According to LAK with a full core hole on r2SCAN geometries, an O atom (neighbours Zn at 1.99 Å (which has 4 O), Zn at 2.00 Å (4 O), Ga at 2.06 Å (5 O), In at 2.25 Å (5 O); 2.3 Å from the defect) at an O vacancy (charge +2; the missing O was bonded to 1 In, 1 Ga and 2 Zn; nearest metals Zn at 1.8 Å, Zn at 1.8 Å, Ga at 2.7 Å, In at 3.0 Å and Zn at 3.0 Å) in amorphous InGaZnO4 quenched at 3 K/ps (1 eV broadening applied, energy calibrant: measured ZnO peak) (remark: such values missed their lab check; a learned potential made the glass; includes a lasting rearrangement of the glass) has an onset of the O K-edge absorption (where the cross-section reaches 0.25 Mb) of 531.69 eV, a centroid of the O K-edge absorption (over 528 to 548 eV) of 538.29 eV, a peak energy of the O K-edge absorption (1st of 3 peaks) of 533.3 eV, a peak energy of the O K-edge absorption (2nd of 3 peaks) of 535.9 eV and a peak energy of the O K-edge absorption (3rd of 3 peaks) of 540.6 eV.

At the rev-vdW-DF2//r2SCAN+rVV10 level, the reaction O-H* + Ru(tmm)(CO)3 → O-Ru(CO)3(tmm·H)* (Ru(tmm)(CO)3 = tricarbonyl(trimethylenemethane)ruthenium) at a full inhibitor layer of benzotriazole (bound by benzotriazole + OH* → C6H4N3* + H2O; 2.1 per nm²), less one molecule per cell, on amorphous SiO2 surface with an OH density of 4.1 nm⁻² (supercell area of 1.45 nm²) (remark: not checked against measurements; a lower path may exist; one patch of a glass that a learned potential made; the reference layer relaxed to a lower form; the slab has a lower form) shows a transition-state energy (relative to the separated reactants) of 0.86 eV, an activation barrier (from the adsorbed state) of 1.52 eV and a shift of the transition-state energy by the inhibitor (inhibited less uninhibited surface, each at its best site) of 0.62 eV.